Compound & Symmetry & System & Theory & Remark & Change in unrelaxed cleavage energy per Nb atom with respect to the pristine crystal [eV] & Critical stress σ_c for rigid cleavage, estimated at the r²SCAN peak-stress opening [GPa] & Relative shift of the maximum traction from the pure-crystal value, estimated at the opening of maximum traction in r2SCAN [%] \\
\hline
Mo & Im3̄m, No. 229 & cleavage through a sheet of Nb on Mo sites in the (100) plane, Nb areal density 2.52 nm⁻², i.e. 1 per 4 in-plane primitive cells, uncharged cell, interlayer spacing 1.58 Å at the cut & RPBE on rescaled r²SCAN geometries & not checked against measurements; may be of another magnetic state & -0.15 & 36.6 & -1.5 \\